Calculated properties

r2SCAN+rVV10 predicts that Nb2 Se4 Sr1 (P21/m) has a crystal density of 5.72 g cm⁻³, an E_hull (compound itself excluded from the hull) of 85 meV per atom, a cohesive energy (E_coh) of 5.10 eV/atom and a DOS at the Fermi level of 0.21 per eV per atom.
r2SCAN+U predicts that K2 Li3 Mn1 O4 (I41/acd) has a crystal density of 2.69 g cm⁻³ and an E_hull (compound itself excluded from the hull) of 23 meV per atom.
r²SCAN predicts that F4 H2 Sr1 (Fddd) has a crystal density of 3.19 g cm⁻³, an E_hull (compound itself excluded from the hull) of -24 meV per atom and a cohesive energy (E_coh) of 4.23 eV/atom.
r2SCAN+rVV10 gives T12-germanium a crystal density of 5.19 g cm⁻³, an E_hull (compound itself excluded from the hull) of 47 meV per atom and a cohesive energy (E_coh) of 4.01 eV/atom. When Ge (Fd-3m) is measured, the cohesive energy is 377 kJ/mol (heat of atomization). When Ge (α, Fd-3m) is measured, the density is 5.32 g/cm³.
r²SCAN predicts that Al1 Ga7 Li5 Na1 Sb2 Te12 (P1) has a crystal density of 4.65 g cm⁻³, an E_hull (compound itself excluded from the hull) of 28 meV per atom and a cohesive energy (E_coh) of 2.97 eV/atom.
r²SCAN predicts that B1 N1 Ti2 (Cmcm) has a crystal density of 4.96 g cm⁻³, an E_hull (compound itself excluded from the hull) of 19 meV per atom, a cohesive energy (E_coh) of 6.53 eV/atom and a DOS at the Fermi level of 0.34 per eV per atom.
r²SCAN gives C9 Sn2 Ti10 (R-3m) a crystal density of 5.55 g cm⁻³, an E_hull (compound itself excluded from the hull) of 30 meV per atom, a cohesive energy (E_coh) of 6.68 eV/atom and a DOS at the Fermi level of 0.26 per eV per atom.
r²SCAN gives La3 O12 Sr1 V4 (Pm) a crystal density of 6.32 g cm⁻³, an E_hull (compound itself excluded from the hull) of -1 meV per atom, a cohesive energy (E_coh) of 6.55 eV/atom and a DOS at the Fermi level of 0.28 per eV per atom.
OFR2 gives As4 Ni3 Os1 Se4 (P1) a crystal density of 8.16 g cm⁻³ and a DOS at the Fermi level of 0.53 per eV per atom.
r2SCAN+rVV10 gives Be1 P2 Sn1 (Pna21) a crystal density of 3.99 g cm⁻³, an E_hull (compound itself excluded from the hull) of 7 meV per atom and a cohesive energy (E_coh) of 3.90 eV/atom.
r²SCAN gives Ac1 B1 O3 (P21/m) a crystal density of 6.78 g cm⁻³, an E_hull (compound itself excluded from the hull) of 16 meV per atom and a cohesive energy (E_coh) of 7.00 eV/atom.
OFR2 predicts that Cu1 Ir1 Pt14 Si8 (P-42m) has a crystal density of 14.68 g cm⁻³ and a DOS at the Fermi level of 0.30 per eV per atom.
r²SCAN gives LaNi2Rh3 (P6/mmm) a crystal density of 9.78 g cm⁻³, an E_hull (compound itself excluded from the hull) of 6 meV per atom, a cohesive energy (E_coh) of 5.29 eV/atom and a DOS at the Fermi level of 0.94 per eV per atom.
r²SCAN gives Al6 W1 (Cmcm) a crystal density of 4.90 g cm⁻³, an E_hull (compound itself excluded from the hull) of 125 meV per atom, a cohesive energy (E_coh) of 4.25 eV/atom and a DOS at the Fermi level of 0.36 per eV per atom.
r2SCAN+rVV10 gives B1 cadmium monosulfide a crystal density of 6.00 g cm⁻³, an E_hull (compound itself excluded from the hull) of 38 meV per atom and a cohesive energy (E_coh) of 2.95 eV/atom. Measurements on CdS (P63mc) find a cohesive energy of 128 kcal/mol, or 2.78 eV per atom. Measurements on CdS (wurtzite, zincblende) find a density of 4.82 g/cm³ (300 K).
r2SCAN+rVV10 predicts that S1 Se2 Te1 W2 (P3m1) has a crystal density of 8.99 g cm⁻³, an E_hull (compound itself excluded from the hull) of 47 meV per atom and a cohesive energy (E_coh) of 5.15 eV/atom.
OFR2 predicts that Cu1 N3 Ti4 Zn1 (Cm) has a crystal density of 5.96 g cm⁻³ and a DOS at the Fermi level of 0.30 per eV per atom.
r2SCAN+rVV10 predicts that Ba4 Bi1 Se3 (Pm-3m) has a crystal density of 5.38 g cm⁻³, an E_hull (compound itself excluded from the hull) of 143 meV per atom, a cohesive energy (E_coh) of 4.37 eV/atom and a DOS at the Fermi level of 0.36 per eV per atom.
r²SCAN gives smithsonite (zinc(II) carbonate) a crystal density of 4.46 g cm⁻³, an E_hull (compound itself excluded from the hull) of -100 meV per atom and a cohesive energy (E_coh) of 5.10 eV/atom. As measured, it has a density of 4398 kg/m³ (293 K).
r²SCAN gives Cs1 Te2 Y1 (R-3m) a crystal density of 4.97 g cm⁻³, an E_hull (compound itself excluded from the hull) of -72 meV per atom and a cohesive energy (E_coh) of 4.00 eV/atom.
r²SCAN predicts that Ta33Ni7Si8 (I422) has a crystal density of 14.28 g cm⁻³, an E_hull (compound itself excluded from the hull) of 93 meV per atom, a cohesive energy (E_coh) of 7.31 eV/atom and a DOS at the Fermi level of 0.69 per eV per atom.
r2SCAN+rVV10 predicts that N2 Rb1 V1 (Cmce) has a crystal density of 3.78 g cm⁻³ and a cohesive energy (E_coh) of 4.80 eV/atom.
r²SCAN predicts that As2 In1 W17 (P4/nmm) has a crystal density of 16.58 g cm⁻³, an E_hull (compound itself excluded from the hull) of 76 meV per atom, a cohesive energy (E_coh) of 7.15 eV/atom and a DOS at the Fermi level of 0.43 per eV per atom.
r²SCAN gives Li2ZrO3 (C2/m) a crystal density of 4.11 g cm⁻³, an E_hull (compound itself excluded from the hull) of 34 meV per atom and a cohesive energy (E_coh) of 5.82 eV/atom. In experiments on Li2ZrO3 (C2/c), the density is 4.15 g/cm³.
r2SCAN+rVV10 gives As8 Ga7 In1 (F-43m) a crystal density of 5.38 g cm⁻³, an E_hull (compound itself excluded from the hull) of 15 meV per atom and a cohesive energy (E_coh) of 3.44 eV/atom.
HSEsol predicts that Ba1 Pb26 Se27 (Fm-3m) has a crystal density of 8.24 g cm⁻³ and an E_hull (compound itself excluded from the hull) of 0 meV per atom.
r²SCAN predicts that Lu6 N20 Zr13 (R-3m) has a crystal density of 8.59 g cm⁻³, an E_hull (compound itself excluded from the hull) of 46 meV per atom, a cohesive energy (E_coh) of 6.95 eV/atom and a DOS at the Fermi level of 0.23 per eV per atom.
r²SCAN predicts that Hf1 O8 Sn3 (P2/c) has a crystal density of 7.66 g cm⁻³, an E_hull (compound itself excluded from the hull) of 22 meV per atom and a cohesive energy (E_coh) of 5.57 eV/atom.
r²SCAN gives P3O6N (P-62c) a crystal density of 2.97 g cm⁻³, an E_hull (compound itself excluded from the hull) of 106 meV per atom and a cohesive energy (E_coh) of 4.94 eV/atom.
r2SCAN+rVV10 predicts that Zn26SnTe27 (F-43m) (no spin) has a crystal density of 5.63 g cm⁻³ and a cohesive energy (E_coh) of 2.60 eV/atom.
r²SCAN gives Ni2AlGe (P21) a crystal density of 7.39 g cm⁻³, an E_hull (compound itself excluded from the hull) of 65 meV per atom, a cohesive energy (E_coh) of 4.60 eV/atom and a DOS at the Fermi level of 0.37 per eV per atom.
r2SCAN+rVV10 gives S5 Te1 W3 (Pm) a crystal density of 7.86 g cm⁻³, an E_hull (compound itself excluded from the hull) of 20 meV per atom and a cohesive energy (E_coh) of 5.53 eV/atom.